Calculated properties

According to r2SCAN ΔSCF on r2SCAN+rVV10 geometries, an F atom (in F5W; bonded to W; F-W 1.87 Å; one of 2 alike) of reacted WF6 (split into F5W (on Ga and O) and F (on Ga)) on clean β-Ga2O3(010) surface (θ = 0.73 nm⁻²) (remark: not checked against measurements; the surface is metastable, as it has a lower form; other products may be lower) has a F 1s core-level shift (CLS) from the line of F bound to W in gas-phase WF6 of -2.29 eV, a F 1s CLS in the initial-state approximation, relative to F bonded to W in isolated WF6 molecules of -0.84 eV and a final-state contribution to the F 1s core-level shift relative to F bonded to W in gas-phase WF6 of -1.45 eV.
At the PBEsol ΔSCF on r2SCAN+rVV10 geometries level, an F atom (bonded to Mo; accepting an H bond from N, accepting an H bond from O; one of 4 alike) of intact adsorbed MoF6 on aminated (001) surface of monoclinic HfO2 with 3.8 bridging NH2 and 3.8 bridging OH groups per nm² (θ = 0.95 nm⁻²) (remark: not checked against measurements; the surface is metastable, as it has a lower form; at best metastable, as a reacted form is lower) shows a F 1s core-level shift (CLS) from the line of F bound to Mo in gas-phase MoF6 of -3.62 eV.